Sr3PCl3 (Pm-3m), on the lattice of Ca3PCl3
functional: r2SCAN
mean distance to the nearest neighbour: 2.844 Å
mean distance from the Sr site to its 6 nearest neighbours: 2.844 Å

CrW5 (P4/mmm, No. 123), in the unit cell of V5Cr
functional: r2SCAN
remark: without LO-TO splitting
highest zone-center phonon: 380 cm⁻¹

InAu2Cu (P4/mmm, No. 123), in the unit cell of PdAu2In
functional: LDA
density of states within about 0.2 eV of the Fermi level: 0.318 states/eV per atom
mean Fermi velocity: 11.18 10⁵ m/s

Cd2PtAg (P4/mmm)
functional: SevenNet-l3i5 (machine-learned potential)
formation energy: -0.22 eV per atom

Mg2SiTe4 (I-42m, No. 121)
functional: r2SCAN
remark: without LO-TO splitting
highest zone-center phonon: 365 cm⁻¹

Pd4VHf5 (Cmmm, No. 65)
functional: MACE-MPA-0 (machine-learned potential)
elastic Debye temperature: 270.3 K

AuCa2B (R3m, No. 160)
functional: rev-vdW-DF2
remark: doubtful: it includes the strain energy of another functional's geometry
formation energy: -0.14 eV per atom

NbLi3S3Te (R3m, No. 160)
functional: SevenNet-0 (machine-learned potential)
formation energy: -1.02 eV per atom